Calculated properties

Within LAK, MgAg2GeS4 [I-4] (on the lattice of MgAg2SnS4) is found to have a calculated smallest direct gap of 1.896 eV.